First-principles data

We ran HSE06 on r2SCAN geometries on an In atom (neighbours O at 2.08, 2.11, 2.13 and 2.48 Å; H at 1.85 Å; nearest metal Ga at 3.03 Å; 1.85 Å from the defect) at an O vacancy holding one H (charge -1; as H on metal; the missing O was bonded to 2 In and 1 Ga; nearest metals Ga at 1.6 Å, In at 2.1 Å, In at 2.7 Å, Ga at 3.5 Å and Ga at 3.6 Å) in amorphous InGaZnO4 (cooled at 270 K/ps) (remark: such values missed their lab check, which had only other elements; a learned potential made the glass; it may ionize in a larger cell; metals trap two of the electrons, and in HSE06 such forms are almost never as stable as charge +1) and found that its ¹¹⁵In C_Q is -144 MHz and its asymmetry ηQ of the quadrupole coupling tensor is 0.76.